Compound & Symmetry & System & Functional & Result \\
\hline
NiSi & - & film with its surfaces parallel to the (001) planes, about 9 Å thick, with iron in place of the outermost nickel & LDA & density of states within about 0.2 eV of the Fermi energy 0.545 states/eV per atom; spin polarization around the Fermi energy 3.99 %; maximum local spin moment 0.382 Bohr magnetons \\
ZrCuSiAs & P4/nmm & (100) surface, film thickness 5.5 Å & PBEsol & density of states within about 0.2 eV of the Fermi energy 0.625 states/eV per atom \\